Computed values

Compound; Space group; Case; Method; Remark; Result
Ti6AgGe; P-6m2; on the lattice of Ti6AgSn; HISS; doubtful: the average over energy may be far from the value at the Fermi level itself, and can even change the other way; density of states within about 0.2 eV of the Fermi level 0.694 states/eV per atom
tetragonal Pt4 Ti3; I4/mmm; uniaxial strain ∥ [100]: -1.6%; PBEsol; -; "density of states within about 0.2 eV of the Fermi level 0.804 states/eV per atom; energy relative to the unstrained cell 0.655 meV/atom; uniaxial stress, positive in tension -0.771 GPa"
monoclinic Br3 Cu1; C2/m; -; r2SCAN+D3(BJ); -; density of states within about 0.2 eV of the Fermi level 1.312 states/eV per atom
tetragonal Ag1 Mg1 Sn2 Sr1; I-4m2; uniaxial strain ∥ [001]: -3%; HSE03; -; "density of states within about 0.2 eV of the Fermi level 0.206 states/eV per atom; uniaxial stress, positive in tension -2.548 GPa"